Calculated properties

Compound	Symmetry	Theory	Atomic volume [Å³/atom]
ordered Hg₀.₂Zn₀.₈Te	I4̄m2	PET-MAD-S 1.6+D3(BJ) (machine-learned potential)	29.2
Ga₂Mg₃Pd₃	Cmcm	DFT-PBEsol	16.8
Ca₂Ga₂Mg₂Sr	R3̄m	DFT (r2SCAN)	28.4
SrNi2Ga2	P4/nmm	SevenNet-l3i5 (machine-learned potential)	18.3